{"formula": "Ni6V2O11", "sg": "P-3, #147", "xc": "r2SCAN+U", "largest atom-resolved magnetic moment [μ_B]": 1.66, "magnetization [T]": 0.00, "E(lowest non-FM order) − E(FM) [meV per magnetic atom]": -56}
{"formula": "YFeC", "sg": "Pnma", "xc": "r²SCAN", "remark": "the magnetic order is undecided", "largest atom-resolved magnetic moment [μ_B]": 1.20, "magnetization [T]": 0.00, "absolute spin polarisation at the Fermi level [%]": 0.00, "E(lowest non-FM order) − E(FM) [meV per magnetic atom]": -2.3}